Simulation summary

transition-state theory on optB88-vdW//r²SCAN+rVV10 predicts that the reaction O-H* + Hf(OiPr)4 → O-Hf(OiPr)3* + iPrOH (Hf(OiPr)4 = tetraisopropoxohafnium) at a full inhibitor layer of acetic acid (bound by AcOH + OH* → C2H3O2* + H2O; 3.4 per nm²) on amorphous SiO2 with 4.1 OH per nm² (1.45 nm² cell, gas at 10 Pa) (remark: not checked against measurements; from a constrained structure, not a true saddle; one patch of a glass that a learned potential made; the slab has a lower form; the true top may be higher; with estimated vibrations) has an Arrhenius activation energy of the reaction from the adsorbed state at 250 °C of 0.87 eV, a log10 of the rate constant from the adsorbed state in s⁻¹ at 250 °C of 5.6, a base-10 logarithm of the reverse rate coefficient in s⁻¹ at 250 °C of 9.1 and a log10 of the reactive sticking probability at 250 °C of -0.1.

r2SCAN meta-GGA predicts that polar orthorhombic (Pca21) Hf0.5Zr0.5O2 with Y on 6.25% of the cation sites and Ta on 6.25% of the cation sites (stress-free, one quasi-random Hf14Zr14Y2Ta2O64 cell, uniform polarization reversal with the polar and spacer layers swapping roles) (remark: not checked against measurements) has an E_reversed − E_initial (dopants fixed in place) of -2.5 meV per formula unit and a c-axis spontaneous polarization, half the polarization change on switching of 51.3 μC/cm2.